First-principles data

At the r²SCAN+rVV10 shifted to the HSE06 gap level, monoclinic ordered Cs$_{0.5}$K$_{0.5}$Cl$_{3}$ in P2/m, no. 10 shows a theoretical blueshift of the absorption onset from the bandgap of 0.10 eV, a direct-transition absorption onset at α = 10 × 10⁴ cm⁻¹ of 3.87 eV, a direct optical absorption coefficient α at λ = 589 nm of 0.00 per μm and an ideal solar cell efficiency for a 0.5 μm thick absorber with direct absorption only of 0.4 %.
According to r²SCAN shifted to the HSE06 gap, monoclinic calcium platinum fluoride CaPtF$_{5}$ in C2/c, no. 15 has a theoretical blueshift of the absorption onset from the bandgap of 0.08 eV, a direct-transition absorption onset at α = 10 × 10⁴ cm⁻¹ of 3.05 eV, a direct optical absorption coefficient α at λ = 589 nm of 0.00 per μm and an ideal solar cell efficiency for a 0.5 μm thick absorber with direct absorption only of 3.9 %.
According to r²SCAN+rVV10 shifted to the HSE06 gap, tetragonal Sr$_{4}$PSe$_{2}$Cl in I4/mmm, no. 139 has a theoretical blueshift of the absorption onset from the bandgap of 0.08 eV, a direct-transition absorption onset at α = 10 × 10⁴ cm⁻¹ of 2.95 eV, a direct optical absorption coefficient α at λ = 589 nm of 1.3 per μm and an ideal solar cell efficiency for a 0.5 μm thick absorber with direct absorption only of 19.8 %.
According to r²SCAN+rVV10 shifted to the HSE06 gap, Rb2YPuS4 in P2/m has a theoretical blueshift of the absorption onset from the bandgap of 0.26 eV, a direct-transition absorption onset at α = 10 × 10⁴ cm⁻¹ of 3.62 eV, a direct optical absorption coefficient α at λ = 589 nm of 0.13 per μm and an ideal solar cell efficiency for a 0.5 μm thick absorber with direct absorption only of 14.4 %.
At the r²SCAN+U shifted to the HSE06 gap level, triclinic strontium nickel oxide Sr$_{18}$Ni$_{13}$O$_{42}$ in P1, no. 1 shows a theoretical blueshift of the absorption onset from the bandgap of 0.36 eV, a direct-transition absorption onset at α = 10 × 10⁴ cm⁻¹ of 3.07 eV, a direct optical absorption coefficient α at λ = 589 nm of 0.00 per μm and an ideal solar cell efficiency for a 0.5 μm thick absorber with direct absorption only of 9.9 %.
At the r²SCAN shifted to the HSE06 gap level, LiSm2MnS5 in Cmc21 (remark: 4f levels left out) shows a theoretical blueshift of the absorption onset from the bandgap of 0.06 eV, a direct-transition absorption onset at α = 10 × 10⁴ cm⁻¹ of 1.62 eV, a direct optical absorption coefficient α at λ = 589 nm of 10 per μm and an ideal solar cell efficiency for a 0.5 μm thick absorber with direct absorption only of 30.0 %.
At the r²SCAN+rVV10 shifted to the HSE06 gap level, Tl3ZrSb3S8 in R-3m shows a theoretical blueshift of the absorption onset from the bandgap of 0.57 eV, a direct-transition absorption onset at α = 10 × 10⁴ cm⁻¹ of 1.93 eV, a direct optical absorption coefficient α at λ = 589 nm of 24 per μm and an ideal solar cell efficiency for a 0.5 μm thick absorber with direct absorption only of 17.9 %.
At the r²SCAN+rVV10 shifted to the HSE06 gap level, Ba11Cd6Sb12 in C2/m shows a theoretical blueshift of the absorption onset from the bandgap of 0.33 eV, a direct-transition absorption onset at α = 10 × 10⁴ cm⁻¹ of 1.78 eV, a direct optical absorption coefficient α at λ = 589 nm of 21 per μm and an ideal solar cell efficiency for a 0.5 μm thick absorber with direct absorption only of 18.2 %.
At the r²SCAN+rVV10 shifted to the HSE06 gap level, lithium promethium dysprosium telluride (Li3Pm2DyTe6) in C2/m, no. 12 (remark: 4f levels left out) shows a theoretical blueshift of the absorption onset from the bandgap of 1.27 eV, a direct-transition absorption onset at α = 10 × 10⁴ cm⁻¹ of 2.73 eV, a direct optical absorption coefficient α at λ = 589 nm of 0.00 per μm and an ideal solar cell efficiency for a 0.5 μm thick absorber with direct absorption only of 5.0 %.
According to r²SCAN+rVV10 shifted to the HSE06 gap, triclinic C$_{28}$H$_{22}$Cl$_{2}$N$_{2}$ in P$\bar{1}$, no. 2 has a theoretical blueshift of the absorption onset from the bandgap of 0.25 eV, a direct-transition absorption onset at α = 10 × 10⁴ cm⁻¹ of 2.17 eV, a direct optical absorption coefficient α at λ = 589 nm of 0.00 per μm and an ideal solar cell efficiency for a 0.5 μm thick absorber with direct absorption only of 10.2 %.
According to r²SCAN+rVV10 shifted to the HSE06 gap, tetragonal Mg$_{2}$Cs$_{2}$SbAs in P4mm, no. 99 has a theoretical blueshift of the absorption onset from the bandgap of 0.36 eV, a direct-transition absorption onset at α = 10 × 10⁴ cm⁻¹ of 2.73 eV, a direct optical absorption coefficient α at λ = 589 nm of 1.9 per μm and an ideal solar cell efficiency for a 0.5 μm thick absorber with direct absorption only of 20.3 %.
According to r²SCAN+rVV10 shifted to the HSE06 gap, tetragonal BiOAt in P4/nmm, no. 129 has a theoretical blueshift of the absorption onset from the bandgap of 0.52 eV, a direct-transition absorption onset at α = 10 × 10⁴ cm⁻¹ of 3.00 eV, a direct optical absorption coefficient α at λ = 589 nm of 1.5 per μm and an ideal solar cell efficiency for a 0.5 μm thick absorber with direct absorption only of 14.6 %.
At the r²SCAN+rVV10 shifted to the HSE06 gap level, hexagonal Tl$_{3}$POS$_{3}$ in P6$_{3}$, no. 173 shows a theoretical blueshift of the absorption onset from the bandgap of 0.62 eV, a direct-transition absorption onset at α = 10 × 10⁴ cm⁻¹ of 3.56 eV, a direct optical absorption coefficient α at λ = 589 nm of 0.00 per μm and an ideal solar cell efficiency for a 0.5 μm thick absorber with direct absorption only of 3.2 %.
According to r²SCAN shifted to the HSE06 gap, rhombohedral VCu$_{3}$Te$_{3}$S in R3m, no. 160 has a theoretical blueshift of the absorption onset from the bandgap of 0.64 eV, a direct-transition absorption onset at α = 10 × 10⁴ cm⁻¹ of 1.88 eV, a direct optical absorption coefficient α at λ = 589 nm of 36 per μm and an ideal solar cell efficiency for a 0.5 μm thick absorber with direct absorption only of 16.2 %.
According to r²SCAN+rVV10 shifted to the HSE06 gap, tetragonal rubidium barium uranium sulfide RbBaUS$_{4}$ in I4mm, no. 107 has a theoretical blueshift of the absorption onset from the bandgap of 0.29 eV, a direct-transition absorption onset at α = 10 × 10⁴ cm⁻¹ of 2.85 eV, a direct optical absorption coefficient α at λ = 589 nm of 0.00 per μm and an ideal solar cell efficiency for a 0.5 μm thick absorber with direct absorption only of 12.1 %.
At the r²SCAN shifted to the HSE06 gap + SOC level, FrYTe2 in R-3m shows a theoretical blueshift of the absorption onset from the bandgap of 0.74 eV, a direct-transition absorption onset at α = 10 × 10⁴ cm⁻¹ of 2.60 eV, a direct optical absorption coefficient α at λ = 589 nm of 0.00 per μm and an ideal solar cell efficiency for a 0.5 μm thick absorber with direct absorption only of 10.2 %.